Calculated properties

O3 on (2×2)-reconstructed GaAs(100) with one H per surface As dimer, adsorbed as the whole molecule, 0.78 per square nanometre; r²SCAN+rVV10 (remark: at best metastable, as a reacted form is lower in r2SCAN+rVV10; a bond of the surface opens); shortest O_ads–Ga_surf bond distance: 2.07 Å; shortest O_ads–As_surf bond distance: 1.88 Å; largest O-O bond length change, adsorbed minus free molecule: 0.213 Å